Computed values

[PBEsol] ZnMgLi2Na2Te4 [Cm], uniaxially strained by +3.6% along [010]: hole effective mass (harmonic mean over directions) = 0.494 m_0, energy difference ΔE with respect to the unstrained lattice = 4.249 meV/atom, axial stress under uniaxial loading (tensile positive) = 1.415 GPa
[r²SCAN] magnesium nickel oxide Mg2NiO4 [Imma]: volume per atom = 10.0 Å^3/atom
[PBEsol] Cd2AlNS2 [Cmc21]: electron band mass = 0.18 m_0
[r²SCAN] intermetallic Ti2Mo5Co [Pmmm], uniaxially strained by +3% along [100]: magnetization M = 0.15 μ_B/atom
[PET-MAD-S 1.6 (machine-learned potential)] TiCu3Al8 [C222], at 6 GPa: volume per atom = 14.7 Å^3/atom
[PET-OMat-S (machine-learned potential)] Ga2InBP4 [P-42m]: ΔHf = -0.19 eV per atom
[PBEsol] HgIrF6 [R-3]: magnetization M = 0.12 μ_B/atom
[ωB97X] H2Ca2O3 [P-3m1], -0.8% uniaxial strain along [11-20]: onset energy of strong light absorption (abs. coeff. 10/μm) = 11.20 eV, power reflection coefficient at 589 nm = 4.076 %, index of refraction at 589 nm = 1.506, 589 nm extinction coefficient = 0.000, index of refraction at 193 nm = 1.570, 193 nm extinction coefficient = 0.000